DFT results

1. a-InZnO (In:Zn = 1:1), In atom (neighbours O at 2.17, 2.20, 2.20, 2.23, 2.30 and 2.45 Å; nearest metal In at 3.03 Å), non-defective cell, melt-quench realization 5: LAK ΔSCF on r2SCAN geometries (remark: not checked against measurements; a learned potential made the glass) In 3d core-level shift (CLS) from the mean In binding energy in the pristine film 0.48 eV
2. ferroelectric lithium niobate, lead-on-lithium substitution: HSE06 hybrid DFT (remark: this charge state isn't settled) dNN(Pb–O) at q = +3 2.09 Å, Pb off-site displacement, q = +3 0.09 Å, dNN(Pb–O) at q = +1 2.31 Å, Pb off-site displacement, q = +1 0.43 Å
3. the reaction TiCpCl3(g) + 3 SiH3Cl(g) → TiSi2(s) + CpH(g) + SiCl2(g) + 2 H2(g) + 4 HCl(g): ωB97M-V with measured sublimation enthalpies and rev-vdW-DF2's formation energy of the solid (remark: this method missed its lab check) reaction enthalpy at 298 K 4.08 eV
4. amorphous 2:1:3 indium-gallium-zinc oxide, O atom (bonded to 1 In, 1 Ga and 1 Zn; 3.04 Å from the defect) at an O vacancy (charge +2; the missing O was bonded to 2 Ga and 2 Zn; nearest metals Ga at 2.1 Å, Zn at 2.2 Å, Zn at 2.4 Å, Ga at 2.4 Å and Zn at 3.2 Å): r2SCAN meta-GGA (remark: not checked against measurements; a learned potential made the glass; without the cell's charged background, about 0.2 eV higher per unit of positive charge; with the core hole its sign may differ) O 1s XPS binding energy shift (initial-state approximation) referenced to the mean of all O sites in the defect-free film -0.26 eV, defect-induced initial-state shift in the O 1s binding energy of the same atom 0.06 eV
5. Si (silicon) [#227], tantalum replacing silicon at the Shockley partial of 30° character, Burgers vector 1/6⟨112⟩, line along ⟨110⟩, glide plane (111), core structure: glide set, with its core atoms paired along the line, one defect per 15.4 Å of line: r2SCAN meta-GGA (remark: this method missed its lab check) defect–dislocation binding energy at EF = EV + 0.14 eV, positive for attraction 1.45 eV, defect–dislocation binding energy at EF = EV + 0.73 eV, positive for attraction 1.01 eV
6. SiH2(NEt2)2 adsorbed on fluorinated rutile SnO2(110), with 4.7 terminal F and 4.7 bridging F per nm², coverage 0.58 per nm², reacted: split into SiC8H21N2F (with F from the surface, unbound) and H (on Sn), 1 Si-H bond opened: RPBE-D3//r2SCAN+rVV10 (remark: not checked against measurements; depends on the slab's thickness; other products may be lower) energy of reactive adsorption from the gas phase, negative for exothermic adsorption -2.41 eV
7. Co [Fm-3m], C-N pair (interstitial C and interstitial N), 108-site supercell, 4.32 Å apart, sharing no host neighbours, C beside 6 Co, N beside 6 Co: r2SCAN meta-GGA μ(C) 0.15 Bohr magnetons, μ(N) 0.02 Bohr magnetons
8. β-Si3N4(0001) with NH2 and NH coverages of 6.0 and 6.0 nm⁻², band of the N-H stretch of NH bonded to two Si (one mode per cell) at the reacting site after the step N-H* + HfBr4 → N-HfBr3* + HBr, simulation cell of 1.5 nm²: GGA-PBEsol (remark: not checked against measurements; the product may have lower forms; rough, from few k-points) IR intensity per cell summed over both in-plane directions 16 km/mol